Simulation summary

We ran HSE06 on r2SCAN geometries on a Ga atom (neighbours O at 1.90, 1.94, 1.96, 1.96 and 1.98 Å; nearest metal Ga at 2.88 Å; 2.7 Å from the defect) at an O vacancy (charge +2; the missing O was bonded to 4 Ga; nearest metals Ga at 2.0 Å, Ga at 2.1 Å, Ga at 2.5 Å, Ga at 2.7 Å and Ga at 3.1 Å) in Ga₂O₃ (amorphous) (remark: such values missed their lab check; a learned potential made the glass) and found that its ⁷¹Ga quadrupolar coupling constant C_Q is 18.5 MHz and its η (EFG) is 0.03.
When a Ga atom (bonded to 4 O; 3.44 Å from the defect) at an O vacancy (charge 0; the missing O was bonded to 2 Ga and 1 Zn; nearest metals Zn at 1.5 Å, Ga at 1.9 Å, Ga at 2.4 Å, Zn at 3.2 Å and Zn at 3.4 Å) in amorphous oxide of Ga and Zn in the atomic ratio 1:2 is calculated with LAK on r2SCAN geometries (remark: such values missed their lab check; a learned potential made the glass; the sign means little, as η is near 1), the ⁷¹Ga quadrupolar coupling constant C_Q is 7.9 MHz.
We ran LAK on r2SCAN geometries on a Ga atom (neighbours O at 1.82, 1.82, 1.82 and 1.95 Å; nearest metal Ga at 3.00 Å; 2.41 Å from the defect) at interstitial H (charge +1; as a hydroxyl; nearest metals Ga at 2.4 Å, Ga at 2.4 Å, Ga at 2.4 Å, Ga at 2.5 Å and Ga at 2.9 Å) in amorphous oxide of Ga and Zn in the atomic ratio 5:1 (remark: such values missed their lab check; a learned potential made the glass) and found that its ⁷¹Ga quadrupolar coupling constant C_Q is 28.2 MHz and its η (EFG) is 0.60.
We ran r²SCAN on a Ga atom (bonded to 6 O; 3.27 Å from the defect) at an O vacancy holding two H (charge 0; as two H on metals; the missing O was bonded to 1 In and 2 Ga; nearest metals Ga at 2.0 Å, In at 2.0 Å, Ga at 2.4 Å, Ga at 3.0 Å and Ga at 3.2 Å) in amorphous oxide of In and Ga in the atomic ratio 1:5 (remark: such values missed their lab check; a learned potential made the glass) and found that its ⁷¹Ga quadrupolar coupling constant C_Q is -17.6 MHz and its η (EFG) is 0.50.
We ran HSE06 on r2SCAN geometries on a Ga atom (bonded to 4 O; 3.91 Å from the defect) at an O vacancy (charge 0; the missing O was bonded to 2 Ga and 1 Zn; nearest metals Ga at 1.7 Å, Zn at 1.7 Å, Ga at 2.4 Å, Ga at 3.2 Å and Ga at 3.5 Å) in amorphous Ga-Zn oxide (Ga:Zn = 2:1) (remark: such values missed their lab check; a learned potential made the glass) and found that its ⁷¹Ga quadrupolar coupling constant C_Q is 25.0 MHz.
We ran LAK on r2SCAN geometries on a Ga atom (bonded to 4 O; 3.99 Å from the defect) at interstitial H (charge -1; as a hydroxyl; nearest metals Ga at 2.4 Å, Ga at 2.8 Å, Zn at 2.8 Å, In at 2.9 Å and In at 3.1 Å) in a-In–Ga–Zn–O with cation ratio In:Ga:Zn = 2:3:1 (remark: such values missed their lab check; a learned potential made the glass; it may ionize in a larger cell; metals trap two of the electrons, and in HSE06 such forms are almost never as stable as charge +1; includes a lasting rearrangement of the glass) and found that its ⁷¹Ga quadrupolar coupling constant C_Q is -10.6 MHz.
We ran HSE06 on r2SCAN geometries on a Ga atom (bonded to 5 O; 2.85 Å from the defect) at interstitial H (charge -1; as H on metal; nearest metals Ga at 1.6 Å, Zn at 1.8 Å, Ga at 2.8 Å, Ga at 2.9 Å and In at 3.1 Å) in a-In–Ga–Zn–O with cation ratio In:Ga:Zn = 1:4:1 (remark: such values missed their lab check; a learned potential made the glass; usually not the lowest form at this charge; includes a lasting rearrangement of the glass) and found that its ⁷¹Ga quadrupolar coupling constant C_Q is 25.0 MHz.
When a Ga atom (bonded to 5 O at 1.82 to 2.19 Å) in amorphous oxide of In and Ga in the atomic ratio 2:1 (defect-free, quenched sample 3) is calculated with r²SCAN (remark: such values missed their lab check; a learned potential made the glass), the ⁷¹Ga quadrupolar coupling constant C_Q is -26.7 MHz and the η (EFG) is 0.59.
When a Ga atom (bonded to 4 O at 1.81 to 1.87 Å) in amorphous oxide of Ga and Zn in the atomic ratio 1:1 (defect-free, quenched sample 4) is calculated with r²SCAN (remark: such values missed their lab check; a learned potential made the glass), the ⁷¹Ga quadrupolar coupling constant C_Q is 7.2 MHz and the η (EFG) is 0.72.